DFT results

With LDA, we obtain for Cs1 Mn1 P1 (P4/nmm, no. 129) (ferromagnetic (001) planes stacked antiferromagnetically) (remark: doubtful: it includes the strain energy of another functional's geometry) an energy relative to the FM-initialized state of -1.38 meV per Mn atom.